Simulation summary

1. AgCu2Al (F-43m): PET-OMat-S (machine-learned potential) isotropic shear modulus μ (Hill approximation) 24.89 GPa, Young's modulus (Voigt–Reuss–Hill average) 69.70 GPa, elastic constant C11 119.9 GPa, elastic constant C12 114.6 GPa, elastic constant C44 70.84 GPa, ν (Hill average) 0.400